Calculated properties

Al3Sc2SiGe in P-1, (001) plane strained biaxially by +3%; r2SCAN meta-GGA; electronic DOS in a window of about ±0.4 eV centered on the Fermi energy 0.302 states/eV per atom; energy difference ΔE with respect to the unstrained lattice 19.21 meV per atom; average of the two in-plane principal stresses (tension taken as positive) 5.441 GPa
AlScY2O6 in R-3, -1.6% [0001] uniaxial strain; DFT-LDA; cell volume per atom 10.7 Å^3/atom
HgAu2SiS3Se in Cm; mBJ; direction-averaged hole mass mh (harmonic mean) 0.569 m₀; median optical excitation energy 5.371 eV
ZrTaCSn in P3m1; PET-MAD-S 1.6 (machine-learned potential); cell volume per atom 16.8 Å^3/atom
Al3CuP2Te2 in P-4m2; HSE06 hybrid DFT; formation energy -0.58 eV/atom
CsScSe2 in R-3m; DFT (PBEsol); θD from elastic constants 247.5 K
SnAg2STe2 in P3m1; HSE06 hybrid DFT; theoretical bandgap 0.00 eV
Ba4PtLi in C2/m; DFT (PBEsol); formation energy -0.24 eV/atom